Computed values

| Formula | Symmetry | Case | Functional | Remark | Work function Φ [eV] |
|---|---|---|---|---|---|
| Sc4YN5 | I4/mmm | (110) facet, t_film = 9.1 Å | PW91 | doubtful | 3.03 |